{"formula": "tetragonal lithium calcium silicate", "sg": "I-42m", "case": "electrons in the conduction band", "xc": "r2SCAN with spin–orbit coupling", "thermoelectric power at 300 K and a carrier density of 1e+18 cm⁻³ [μV K⁻¹]": -407, "thermoelectric power at 300 K and a carrier density of 1e+19 cm⁻³ [μV K⁻¹]": -216, "thermoelectric power at 300 K and a carrier density of 1e+20 cm⁻³ [μV K⁻¹]": -70}
{"formula": "AgTiVO5", "sg": "C2/c", "case": "electrons", "xc": "HSE06 with spin–orbit coupling", "thermoelectric power at 300 K and a carrier density of 1e+18 cm⁻³ [μV K⁻¹]": -519, "thermoelectric power at 300 K and a carrier density of 1e+19 cm⁻³ [μV K⁻¹]": -324, "thermoelectric power at 300 K and a carrier density of 1e+20 cm⁻³ [μV K⁻¹]": -158, "thermoelectric power at 300 K and a carrier density of 1e+21 cm⁻³ [μV K⁻¹]": -53}
{"formula": "monoclinic ammonium trifluoroberyllate", "sg": "P21/c", "case": "p-type conduction", "xc": "r2SCAN with spin–orbit coupling", "remark": "The holes are so heavy that they may hop rather than move in bands, which the calculation assumes", "thermoelectric power at 300 K and a carrier density of 1e+18 cm⁻³ [μV K⁻¹]": 802, "thermoelectric power at 300 K and a carrier density of 1e+19 cm⁻³ [μV K⁻¹]": 604, "thermoelectric power at 300 K and a carrier density of 1e+20 cm⁻³ [μV K⁻¹]": 405, "thermoelectric power at 300 K and a carrier density of 1e+21 cm⁻³ [μV K⁻¹]": 207}
{"formula": "svyatoslavite (CAS2)", "case": "electrons in the conduction band", "xc": "r2SCAN with spin–orbit coupling", "thermoelectric power at 300 K and a carrier density of 1e+18 cm⁻³ [μV K⁻¹]": -406, "thermoelectric power at 300 K and a carrier density of 1e+19 cm⁻³ [μV K⁻¹]": -216, "thermoelectric power at 300 K and a carrier density of 1e+20 cm⁻³ [μV K⁻¹]": -69}
{"formula": "Ag2MgSnSe4", "sg": "I-42m", "case": "holes", "xc": "r2SCAN with spin–orbit coupling", "remark": "The undoped crystal's own electrons and holes change the coefficient by 10 μV/K or more up to 10¹⁸ per cm³ at 600 K and up to 10¹⁹ at 900 K, and the second set's often at heavier doping and lower temperature too. Those values, of which some even have their sign reversed, hang on the gap, and on giving electrons and holes the same relaxation time. r2SCAN usually makes a gap too narrow. HSE06 gives these bands a gap of 0.97 eV", "thermoelectric power at 300 K and a carrier density of 1e+18 cm⁻³ [μV K⁻¹]": 513, "thermoelectric power at 300 K and a carrier density of 1e+19 cm⁻³ [μV K⁻¹]": 327, "thermoelectric power at 300 K and a carrier density of 1e+20 cm⁻³ [μV K⁻¹]": 172, "thermoelectric power at 300 K and a carrier density of 1e+21 cm⁻³ [μV K⁻¹]": 72}
{"formula": "stannite Cu2ZnSiS4", "sg": "I-42m", "case": "electrons", "xc": "r2SCAN with spin–orbit coupling", "thermoelectric power at 300 K and a carrier density of 1e+18 cm⁻³ [μV K⁻¹]": -316, "thermoelectric power at 300 K and a carrier density of 1e+19 cm⁻³ [μV K⁻¹]": -138, "thermoelectric power at 300 K and a carrier density of 1e+20 cm⁻³ [μV K⁻¹]": -44}
{"formula": "hexagonal LuIr3B2", "sg": "P6/mmm", "case": "p-type conduction", "xc": "r2SCAN with spin–orbit coupling", "remark": "The undoped crystal's own electrons and holes change the coefficient by 10 μV/K or more up to 10²¹ per cm³ at 300 K, up to 10²¹ at 600 K and up to 10²¹ at 900 K, and the second set's often at heavier doping and lower temperature too. Those values, of which some even have their sign reversed, hang on the overlap, and on giving electrons and holes the same relaxation time. r2SCAN can close a real gap", "thermoelectric power at 300 K and a carrier density of 1e+18 cm⁻³ [μV K⁻¹]": -11, "thermoelectric power at 300 K and a carrier density of 1e+19 cm⁻³ [μV K⁻¹]": -11, "thermoelectric power at 300 K and a carrier density of 1e+20 cm⁻³ [μV K⁻¹]": -11, "thermoelectric power at 300 K and a carrier density of 1e+21 cm⁻³ [μV K⁻¹]": -11}
{"formula": "Mg3N2", "sg": "R-3c", "case": "holes", "xc": "HSE06 with spin–orbit coupling", "thermoelectric power at 300 K and a carrier density of 1e+18 cm⁻³ [μV K⁻¹]": 551, "thermoelectric power at 300 K and a carrier density of 1e+19 cm⁻³ [μV K⁻¹]": 355, "thermoelectric power at 300 K and a carrier density of 1e+20 cm⁻³ [μV K⁻¹]": 178, "thermoelectric power at 300 K and a carrier density of 1e+21 cm⁻³ [μV K⁻¹]": 89}
{"formula": "shannonite (dilead oxycarbonate)", "case": "p-type conduction", "xc": "r2SCAN with spin–orbit coupling", "thermoelectric power at 300 K and a carrier density of 1e+18 cm⁻³ [μV K⁻¹]": 646, "thermoelectric power at 300 K and a carrier density of 1e+19 cm⁻³ [μV K⁻¹]": 448, "thermoelectric power at 300 K and a carrier density of 1e+20 cm⁻³ [μV K⁻¹]": 254, "thermoelectric power at 300 K and a carrier density of 1e+21 cm⁻³ [μV K⁻¹]": 88}
{"formula": "double perovskite Sr2NdTaO6", "case": "p-type conduction", "xc": "r2SCAN with spin–orbit coupling", "remark": "The holes are so heavy that they may hop rather than move in bands, which the calculation assumes", "thermoelectric power at 300 K and a carrier density of 1e+18 cm⁻³ [μV K⁻¹]": 790, "thermoelectric power at 300 K and a carrier density of 1e+19 cm⁻³ [μV K⁻¹]": 592, "thermoelectric power at 300 K and a carrier density of 1e+20 cm⁻³ [μV K⁻¹]": 394, "thermoelectric power at 300 K and a carrier density of 1e+21 cm⁻³ [μV K⁻¹]": 199}
{"formula": "pyrite-type SnO2", "sg": "Pa-3", "case": "holes", "xc": "r2SCAN with spin–orbit coupling", "thermoelectric power at 300 K and a carrier density of 1e+18 cm⁻³ [μV K⁻¹]": 815, "thermoelectric power at 300 K and a carrier density of 1e+19 cm⁻³ [μV K⁻¹]": 617, "thermoelectric power at 300 K and a carrier density of 1e+20 cm⁻³ [μV K⁻¹]": 419, "thermoelectric power at 300 K and a carrier density of 1e+21 cm⁻³ [μV K⁻¹]": 223}
{"formula": "trigonal WMo2S6", "sg": "P3m1", "case": "p-type conduction", "xc": "HSE06 with spin–orbit coupling", "thermoelectric power at 300 K and a carrier density of 1e+18 cm⁻³ [μV K⁻¹]": 454, "thermoelectric power at 300 K and a carrier density of 1e+19 cm⁻³ [μV K⁻¹]": 259, "thermoelectric power at 300 K and a carrier density of 1e+20 cm⁻³ [μV K⁻¹]": 92, "thermoelectric power at 300 K and a carrier density of 1e+21 cm⁻³ [μV K⁻¹]": 26}
{"formula": "trigonal ordered Mg0.5Cd0.5Se0.5S0.5", "sg": "P3m1", "case": "p-type conduction", "xc": "r2SCAN with spin–orbit coupling", "thermoelectric power at 300 K and a carrier density of 1e+18 cm⁻³ [μV K⁻¹]": 482, "thermoelectric power at 300 K and a carrier density of 1e+19 cm⁻³ [μV K⁻¹]": 289, "thermoelectric power at 300 K and a carrier density of 1e+20 cm⁻³ [μV K⁻¹]": 124, "thermoelectric power at 300 K and a carrier density of 1e+21 cm⁻³ [μV K⁻¹]": 50}
{"formula": "Ca4BiSbS", "sg": "I4mm", "case": "holes", "xc": "r2SCAN with spin–orbit coupling", "remark": "The undoped crystal's own electrons and holes change the coefficient by 10 μV/K or more up to 10¹⁸ per cm³ at 900 K, and the second set's often at heavier doping and lower temperature too. Those values hang on the gap, and on giving electrons and holes the same relaxation time. r2SCAN usually makes a gap too narrow. HSE06 gives these bands a gap of 1.03 eV", "thermoelectric power at 300 K and a carrier density of 1e+18 cm⁻³ [μV K⁻¹]": 343, "thermoelectric power at 300 K and a carrier density of 1e+19 cm⁻³ [μV K⁻¹]": 168, "thermoelectric power at 300 K and a carrier density of 1e+20 cm⁻³ [μV K⁻¹]": 71}
{"formula": "CdZnGe2As4", "sg": "I-4", "case": "holes", "xc": "r2SCAN with spin–orbit coupling", "remark": "The undoped crystal's own electrons and holes change the coefficient by 10 μV/K or more up to 10¹⁹ per cm³ at 600 K and up to 10¹⁹ at 900 K, and the second set's often at heavier doping and lower temperature too. Those values, of which some even have their sign reversed, hang on the gap, and on giving electrons and holes the same relaxation time. r2SCAN usually makes a gap too narrow. HSE06 gives these bands a gap of 0.69 eV", "thermoelectric power at 300 K and a carrier density of 1e+18 cm⁻³ [μV K⁻¹]": 416, "thermoelectric power at 300 K and a carrier density of 1e+19 cm⁻³ [μV K⁻¹]": 238, "thermoelectric power at 300 K and a carrier density of 1e+20 cm⁻³ [μV K⁻¹]": 105, "thermoelectric power at 300 K and a carrier density of 1e+21 cm⁻³ [μV K⁻¹]": 43}
{"formula": "orthorhombic ordered HgSe0.25S0.75", "sg": "Pmn21", "case": "electrons in the conduction band", "xc": "r2SCAN with spin–orbit coupling", "remark": "The undoped crystal's own electrons and holes change the coefficient by 10 μV/K or more up to 10¹⁸ per cm³ at 300 K, up to 10¹⁹ at 600 K and up to 10¹⁹ at 900 K, and the second set's often at heavier doping and lower temperature too. Those values hang on the overlap, and on giving electrons and holes the same relaxation time. r2SCAN can close a real gap", "thermoelectric power at 300 K and a carrier density of 1e+18 cm⁻³ [μV K⁻¹]": -64, "thermoelectric power at 300 K and a carrier density of 1e+19 cm⁻³ [μV K⁻¹]": -46}
{"formula": "tetragonal ZnAu2O4", "sg": "I41/a", "case": "electrons in the conduction band", "xc": "HSE06 with spin–orbit coupling", "thermoelectric power at 300 K and a carrier density of 1e+18 cm⁻³ [μV K⁻¹]": -723, "thermoelectric power at 300 K and a carrier density of 1e+19 cm⁻³ [μV K⁻¹]": -524, "thermoelectric power at 300 K and a carrier density of 1e+20 cm⁻³ [μV K⁻¹]": -329, "thermoelectric power at 300 K and a carrier density of 1e+21 cm⁻³ [μV K⁻¹]": -151}
{"formula": "Rb2ZnI4", "sg": "P21/m", "case": "electrons", "xc": "HSE06 with spin–orbit coupling", "thermoelectric power at 300 K and a carrier density of 1e+18 cm⁻³ [μV K⁻¹]": -374, "thermoelectric power at 300 K and a carrier density of 1e+19 cm⁻³ [μV K⁻¹]": -188, "thermoelectric power at 300 K and a carrier density of 1e+20 cm⁻³ [μV K⁻¹]": -75, "thermoelectric power at 300 K and a carrier density of 1e+21 cm⁻³ [μV K⁻¹]": -15}
{"formula": "Sb4Te3Se3", "sg": "Cm", "case": "holes", "xc": "r2SCAN with spin–orbit coupling", "remark": "The undoped crystal's own electrons and holes change the coefficient by 10 μV/K or more up to 10¹⁸ per cm³ at 300 K, up to 10¹⁹ at 600 K and up to 10²⁰ at 900 K, and the second set's often at heavier doping and lower temperature too. Those values hang on the gap, and on giving electrons and holes the same relaxation time. r2SCAN usually makes a gap too narrow. HSE06 gives these bands a gap of 0.06 eV", "thermoelectric power at 300 K and a carrier density of 1e+18 cm⁻³ [μV K⁻¹]": 95, "thermoelectric power at 300 K and a carrier density of 1e+19 cm⁻³ [μV K⁻¹]": 111, "thermoelectric power at 300 K and a carrier density of 1e+20 cm⁻³ [μV K⁻¹]": 120, "thermoelectric power at 300 K and a carrier density of 1e+21 cm⁻³ [μV K⁻¹]": 27}
{"formula": "orthorhombic potassium difluorophosphate", "sg": "Pnma", "case": "electrons in the conduction band", "xc": "r2SCAN with spin–orbit coupling", "thermoelectric power at 300 K and a carrier density of 1e+18 cm⁻³ [μV K⁻¹]": -421, "thermoelectric power at 300 K and a carrier density of 1e+19 cm⁻³ [μV K⁻¹]": -229, "thermoelectric power at 300 K and a carrier density of 1e+20 cm⁻³ [μV K⁻¹]": -76}
{"formula": "cubic cadmium peroxide", "case": "electrons in the conduction band", "xc": "HSE06 with spin–orbit coupling", "thermoelectric power at 300 K and a carrier density of 1e+18 cm⁻³ [μV K⁻¹]": -724, "thermoelectric power at 300 K and a carrier density of 1e+19 cm⁻³ [μV K⁻¹]": -526, "thermoelectric power at 300 K and a carrier density of 1e+20 cm⁻³ [μV K⁻¹]": -326, "thermoelectric power at 300 K and a carrier density of 1e+21 cm⁻³ [μV K⁻¹]": -119}
{"formula": "tetragonal Al2BiAs", "sg": "I-42d", "case": "electrons in the conduction band", "xc": "HSE06 with spin–orbit coupling", "thermoelectric power at 300 K and a carrier density of 1e+18 cm⁻³ [μV K⁻¹]": -207, "thermoelectric power at 300 K and a carrier density of 1e+19 cm⁻³ [μV K⁻¹]": -160, "thermoelectric power at 300 K and a carrier density of 1e+20 cm⁻³ [μV K⁻¹]": -94, "thermoelectric power at 300 K and a carrier density of 1e+21 cm⁻³ [μV K⁻¹]": -41}
{"formula": "Bi2Sn4Se7", "sg": "C2/m", "case": "holes", "xc": "HSE06 with spin–orbit coupling", "thermoelectric power at 300 K and a carrier density of 1e+18 cm⁻³ [μV K⁻¹]": -57, "thermoelectric power at 300 K and a carrier density of 1e+19 cm⁻³ [μV K⁻¹]": -41, "thermoelectric power at 300 K and a carrier density of 1e+20 cm⁻³ [μV K⁻¹]": 73, "thermoelectric power at 300 K and a carrier density of 1e+21 cm⁻³ [μV K⁻¹]": 17}
{"formula": "cubic sodium bromate", "sg": "P213", "case": "p-type conduction", "xc": "r2SCAN with spin–orbit coupling", "remark": "The holes are so heavy that they may hop rather than move in bands, which the calculation assumes", "thermoelectric power at 300 K and a carrier density of 1e+18 cm⁻³ [μV K⁻¹]": 817, "thermoelectric power at 300 K and a carrier density of 1e+19 cm⁻³ [μV K⁻¹]": 619, "thermoelectric power at 300 K and a carrier density of 1e+20 cm⁻³ [μV K⁻¹]": 420, "thermoelectric power at 300 K and a carrier density of 1e+21 cm⁻³ [μV K⁻¹]": 218}
{"formula": "monoclinic BaIr4S8", "sg": "C2/m", "case": "electrons in the conduction band", "xc": "HSE06 with spin–orbit coupling", "thermoelectric power at 300 K and a carrier density of 1e+18 cm⁻³ [μV K⁻¹]": -602, "thermoelectric power at 300 K and a carrier density of 1e+19 cm⁻³ [μV K⁻¹]": -404, "thermoelectric power at 300 K and a carrier density of 1e+20 cm⁻³ [μV K⁻¹]": -211, "thermoelectric power at 300 K and a carrier density of 1e+21 cm⁻³ [μV K⁻¹]": -71}
{"formula": "cubic lithium aluminum nitride", "sg": "Ia-3", "case": "p-type conduction", "xc": "HSE06 with spin–orbit coupling", "thermoelectric power at 300 K and a carrier density of 1e+18 cm⁻³ [μV K⁻¹]": 743, "thermoelectric power at 300 K and a carrier density of 1e+19 cm⁻³ [μV K⁻¹]": 545, "thermoelectric power at 300 K and a carrier density of 1e+20 cm⁻³ [μV K⁻¹]": 347, "thermoelectric power at 300 K and a carrier density of 1e+21 cm⁻³ [μV K⁻¹]": 153}
{"formula": "monoclinic BaCu2F8", "sg": "C2", "case": "p-type conduction", "xc": "HSE06 with spin–orbit coupling", "remark": "The holes are so heavy that they may hop rather than move in bands, which the calculation assumes", "thermoelectric power at 300 K and a carrier density of 1e+18 cm⁻³ [μV K⁻¹]": 729, "thermoelectric power at 300 K and a carrier density of 1e+19 cm⁻³ [μV K⁻¹]": 530, "thermoelectric power at 300 K and a carrier density of 1e+20 cm⁻³ [μV K⁻¹]": 333, "thermoelectric power at 300 K and a carrier density of 1e+21 cm⁻³ [μV K⁻¹]": 147}
{"formula": "tetragonal AgHg2AlS4", "sg": "I-42m", "case": "p-type conduction", "xc": "HSE06 with spin–orbit coupling", "thermoelectric power at 300 K and a carrier density of 1e+18 cm⁻³ [μV K⁻¹]": 703, "thermoelectric power at 300 K and a carrier density of 1e+19 cm⁻³ [μV K⁻¹]": 505, "thermoelectric power at 300 K and a carrier density of 1e+20 cm⁻³ [μV K⁻¹]": 309, "thermoelectric power at 300 K and a carrier density of 1e+21 cm⁻³ [μV K⁻¹]": 132}
{"formula": "tetragonal cadmium diphosphide", "sg": "I4122", "case": "p-type conduction", "xc": "r2SCAN with spin–orbit coupling", "remark": "The undoped crystal's own electrons and holes change the coefficient by 10 μV/K or more up to 10¹⁸ per cm³ at 900 K, and the second set's often at heavier doping and lower temperature too. Those values hang on the gap, and on giving electrons and holes the same relaxation time. r2SCAN usually makes a gap too narrow. HSE06 gives these bands a gap of 1.36 eV", "thermoelectric power at 300 K and a carrier density of 1e+18 cm⁻³ [μV K⁻¹]": 491, "thermoelectric power at 300 K and a carrier density of 1e+19 cm⁻³ [μV K⁻¹]": 296, "thermoelectric power at 300 K and a carrier density of 1e+20 cm⁻³ [μV K⁻¹]": 124, "thermoelectric power at 300 K and a carrier density of 1e+21 cm⁻³ [μV K⁻¹]": 29}
{"formula": "orthorhombic Ga2GeO5", "sg": "Pnnm", "case": "p-type conduction", "xc": "HSE06 with spin–orbit coupling", "remark": "The holes are so heavy that they may hop rather than move in bands, which the calculation assumes", "thermoelectric power at 300 K and a carrier density of 1e+18 cm⁻³ [μV K⁻¹]": 744, "thermoelectric power at 300 K and a carrier density of 1e+19 cm⁻³ [μV K⁻¹]": 546, "thermoelectric power at 300 K and a carrier density of 1e+20 cm⁻³ [μV K⁻¹]": 349, "thermoelectric power at 300 K and a carrier density of 1e+21 cm⁻³ [μV K⁻¹]": 158}
{"formula": "monoclinic magnesium chromate", "sg": "C2/m", "case": "electrons in the conduction band", "xc": "HSE06 with spin–orbit coupling", "remark": "The electrons are so heavy that they may hop rather than move in bands, which the calculation assumes", "thermoelectric power at 300 K and a carrier density of 1e+18 cm⁻³ [μV K⁻¹]": -722, "thermoelectric power at 300 K and a carrier density of 1e+19 cm⁻³ [μV K⁻¹]": -524, "thermoelectric power at 300 K and a carrier density of 1e+20 cm⁻³ [μV K⁻¹]": -329, "thermoelectric power at 300 K and a carrier density of 1e+21 cm⁻³ [μV K⁻¹]": -148}
{"formula": "trigonal SrMg2BiSb", "sg": "P3m1", "case": "p-type conduction", "xc": "r2SCAN with spin–orbit coupling", "remark": "The undoped crystal's own electrons and holes change the coefficient by 10 μV/K or more up to 10¹⁸ per cm³ at 900 K, and the second set's often at heavier doping and lower temperature too. Those values hang on the gap, and on giving electrons and holes the same relaxation time. r2SCAN usually makes a gap too narrow. HSE06 gives these bands a gap of 0.86 eV", "thermoelectric power at 300 K and a carrier density of 1e+18 cm⁻³ [μV K⁻¹]": 347, "thermoelectric power at 300 K and a carrier density of 1e+19 cm⁻³ [μV K⁻¹]": 180, "thermoelectric power at 300 K and a carrier density of 1e+20 cm⁻³ [μV K⁻¹]": 76}